Simulation summary

* HfSe in P-6m2: r²SCAN mean Bader basin volume (Hf) 16.1 Å³, mean Bader basin volume (Se) 22.6 Å³
* Ba3In2Ga4 in P3m1: r²SCAN plasma frequency 2.28 eV, rms Fermi velocity 4.05 ×10⁵ m/s, resistivity times mean free path 43.4 ×10⁻¹⁶ Ω m², lowest plasma frequency 0.89 eV, highest plasma frequency 2.72 eV, resistivity times mean free path along best axis 31.2 ×10⁻¹⁶ Ω m²
* Sr2MgRh3Zn4 in P-4m2: r²SCAN width of hyperbolic range 0.00 eV, mean interband ε2 from 800 to 2500 nm 43
* MgCdGeCl6 in P42nm: r2SCAN+rVV10 electron density of states mass 3.8 m_e, effective density of conduction states at 300 K 1.8e+20 per cm³, distance to the next conduction band 0.00 eV, hole mass 1.5 m_e, hole density of states mass 9.3 m_e, effective density of valence states at 300 K 7.2e+20 per cm³
* AuScSnSe3 in Pnma: r2SCAN+rVV10 shifted to the HSE06 gap refractive index at long wavelengths 3.58, electronic permittivity 12.8, refractive index at 589 nm 4.17, birefringence at long wavelengths 0.220, birefringence at 589 nm 0.647, onset of direct absorption at 1 per μm 1.35 eV
* C12H16Cl3N8Rh in P-1: r2SCAN+rVV10 electrons per atom (filled shells, H 1s) 0.6, band centre from the valence band top (filled shells, H 1s) -6.95 eV, electrons per atom (filled shells, Cl 3p) 5.6, band centre from the valence band top (filled shells, Cl 3p) -1.55 eV
* CsLi2HoI6 in R-3: r2SCAN+rVV10 shifted to the HSE06 gap (remark: 4f levels left out) onset of direct absorption at 1 per μm 4.59 eV, calculated onset above band gap 0.23 eV, onset of direct absorption at 10 per μm 4.70 eV, direct absorption at 589 nm 0.00 per μm, efficiency of an ideal solar cell 0.5 μm thick by direct absorption 0.0 %
* Ca3PdAs2 in Pnma: HSE06 calculated band gap 0.68 eV